Calculated properties

La4Se7S in P1 | r²SCAN+rVV10 | mean Bader charge (La): 1.85 e | mean Bader charge (Se): -0.87 e | mean Bader charge (S): -1.30 e
V2Ru5Ir in Amm2 | r²SCAN | formation energy: -0.2 eV per atom
ScO2 in C2/m | r²SCAN | elastic constant (C46): 14.7 GPa
PbHoInBr6 in P-31c | r²SCAN+rVV10 | electrons per atom (filled shells, Pb 6s): 2.0 | band centre from the valence band top (filled shells, Pb 6s): -6.99 eV | electrons per atom (filled shells, Pb 6p): 1.4 | electrons per atom (filled shells, Ho 5d): 1.7 | electrons per atom (filled shells, In 5s): 1.9 | band centre from the valence band top (filled shells, In 5s): -2.17 eV
Ru2NbSi in P4/mmm, 99Ru Mössbauer spectrum | r²SCAN | isomer shift against Ru metal (Ru): -0.23 mm/s | quadrupole coupling (Ru): -0.07 mm/s | field gradient Vzz (Ru): -0.92 ×10²¹ V/m² | field gradient's asymmetry (Ru): 0.00
C2H8AuClN4S2 in C2/c | r²SCAN+rVV10 | mean Bader charge (Au): 0.11 e | mean Bader charge (C): 1.07 e | mean Bader charge (N): -1.30 e | mean Bader charge (H): 0.48 e | mean Bader charge (S): -0.03 e | mean Bader charge (Cl): -0.79 e
SrPt2S4 in P2_1/m | r²SCAN shifted to the HSE06 gap | calculated onset above band gap: 0.29 eV | onset of direct absorption at 10 per μm: 2.81 eV | direct absorption at 589 nm: 0.00 per μm | efficiency of an ideal solar cell 0.5 μm thick by direct absorption: 13.8 %
YAlSe3 in Pm | r²SCAN+rVV10 | electrons per atom (filled shells, Y 4d): 1.8 | electrons per atom (filled shells, Al 3p): 1.7 | electrons per atom (filled shells, Se 4p): 4.6 | band centre from the valence band top (filled shells, Se 4p): -2.11 eV
Zr2Ni4Al3 in Cmce | r²SCAN | absorption of a small sphere in water (400 to 700 nm): 17 μm²/μm³ | absorption of a small sphere in water (700 to 1350 nm): 4.9 μm²/μm³
La2Pd4AgSb3 in P-4m2 | r²SCAN | colour CIELAB (L*): 73 | colour CIELAB (a*): -1 | colour CIELAB (b*): 3 | colour CIELAB (C*): 4
SrNdAuTe3 in Cmcm | HSE06 (remark: 4f levels left out) | calculated band gap: 1.2 eV
C17H15NO4S in P-1 | r²SCAN+rVV10 shifted to the HSE06 gap | onset of direct absorption at 1 per μm: 3.88 eV | calculated onset above band gap: 0.11 eV | onset of direct absorption at 10 per μm: 4.25 eV | direct absorption at 589 nm: 0.00 per μm | efficiency of an ideal solar cell 0.5 μm thick by direct absorption: 0.1 %